Computed values

compound  space group  functional  remark  electron effective mass [electron masses]
Ag3NaSiSe4  No. 215  DFT (LDA)  -  0.41
ordered AlAs0.2Sb0.8  No. 44  DFT (r2SCAN)  -  0.39
Zn5HgS6  No. 156  DFT (PBEsol)  -  0.15
AlIn4As4Sb  No. 160  HISS  -  0.06
SnAl2Se  No. 122  EV93  -  0.11
Al3CuP2Se2  No. 115  DFT (PBEsol)  -  0.40
CdHgZn2Te4  Cm  TASK  -  0.11
NaSbTi2O6  C2/m  r2SCAN+D3(BJ)-ATM  -  1.42
ZnCdMgSe2S  No. 5  DFT (PBEsol)  -  0.13
ordered Mg0.8Zn0.2S  No. 160  DFT (PBEsol)  -  0.23
ordered PbS0.5Se0.5  No. 122  DFT (r2SCAN)  doubtful  0.47
ordered HgS0.8Se0.2  No. 82  HLE17  doubtful: the gap is so narrow that the bands may be inverted  0.03